Simulation summary

At the MGGAC level, tetragonal ordered AlAs₀.₈Sb₀.₂ in I4̄, tetragonal (remark: doubtful) shows a mean electron effective mass of 0.33 electron masses.